In<sub>3</sub>Au<sub>2</sub>Sb<sub>2</sub>P<sub>3</sub> in Cm, No. 8
functional: r²SCAN
remark: doubtful: the cell and its end members may not have kept one structure
energy relative to the composition-weighted average of In<sub>3</sub>Au<sub>2</sub>Sb<sub>5</sub> and In<sub>3</sub>Au<sub>2</sub>P<sub>5</sub> in their C2/m forms: 22.52 meV per atom